At the r²SCAN+rVV10 level, the reaction As (adatom) + Si (top layer) → As (top layer) + Si (adatom) (incorporation of an adatom) on clean Si(001)-(2×1) (cell cross-section 2.36 nm² parallel to the surface) shows a mean length of the bonds between the arsenic adatom and neighbouring substrate atoms of 2.40 Å and a bond length averaged over the top-layer As atom's bonds to the host lattice of 2.42 Å. According to r²SCAN+rVV10, a neutral As atom on Ge's site in clean Ge(001)-(2×1) (cell cross-section 1.28 nm² parallel to the surface) has a mean bond length ⟨d(As–host)⟩ for As at a site in the 6th atomic layer of 2.50 Å and a mean length of the As atom's bonds to the host (in the ninth atomic layer) of 2.50 Å.